Calculated properties

crystal & symmetry & case & functional & remark & result \\
\hline
Al3B2As3Bi2 & R3m & at 4 GPa & DFT-PBE & - & average DOS within approximately ±0.2 eV of the Fermi level 0.111 states/eV per atom \\
ReSeTe & P63mc & on the lattice of WSeTe & DFT-PBE & - & average DOS within approximately ±0.2 eV of the Fermi level 0.947 states/eV per atom \\
trigonal Re2SeTe3 & P3m1, No. 156 & - & DFT (LDA) & - & average DOS within approximately ±0.2 eV of the Fermi level 1.039 states/eV per atom; highest spin moment of any atom 0.001 μ_B \\
monoclinic AsSb3 & Cm, No. 8 & ε_biax = +1% in the (100) plane & DFT-r2SCAN & doubtful & average DOS within approximately ±0.2 eV of the Fermi level 0.030 states/eV per atom \\